am-InGaZnO$_4$, Zn atom (bonded to 4 O and 1 H; to 4 O without the defect; 2.01 Å from the defect) at interstitial H (charge -1; as H on metal; nearest metals Ga at 1.6 Å, Zn at 2.0 Å, Ga at 2.8 Å, In at 3.0 Å and Ga at 3.3 Å) by HSE06 on r²SCAN geometries (remark: such values missed their lab check; a learned potential made the glass; usually not the lowest form at this charge; includes a lasting rearrangement of the glass) → QCC C_Q for Zn-67 -28.7 MHz
non-crystalline In–Ga–Zn oxide with [In]:[Ga]:[Zn] = 1:1:2, Zn atom (bonded to 4 O; 3.99 Å from the defect) at an O vacancy (charge 0; the missing O was bonded to 1 In, 1 Ga and 2 Zn; nearest metals Zn at 1.6 Å, Zn at 1.7 Å, In at 2.1 Å, Ga at 2.9 Å and Ga at 3.7 Å) by LAK on r²SCAN geometries (remark: such values missed their lab check; a learned potential made the glass; includes a lasting rearrangement of the glass) → QCC C_Q for Zn-67 -32.8 MHz